DFT results

Formula; System; Method; Sn-O bond distance (bond to the leaving group) [Å]
first intermediate on the O–O-bond-retaining H2O2 route for aqueous cleavage of the Sn–O bond of Sn(OH)–OSnOH (cluster model of SnO); "3 further explicit waters, etchant at 1 mol/L, a path on which the metal first binds the new group; at this point: with the bond whole and a new group other than water on the metal"; B3LYP-D4/C-PCM; 2.220